formula & space group & case & method & remark & result \\
\hline
Nb4CN & P-3m1, no. 164 & - & DFT-PBEsol & - & average volume per atom 14 Å^3/atom \\
CaSn2Se3 & Immm & +0.75% shear strain between [001] and [010] & DFT-r2SCAN & doubtful: the cell may not be fully relaxed & E_strain 0.086 meV atom⁻¹; shear stress σs 0.141 GPa \\
Cs2BaMgI2Br4 & I4/mmm, no. 139 & - & DFT-HSE06 & - & electron effective mass m* 0.31 m_e \\
B7P2Bi3Sb2 & R3m, no. 160 & at 7.5 GPa & SevenNet-l3i5 (machine-learned potential) & - & average volume per atom 16 Å^3/atom \\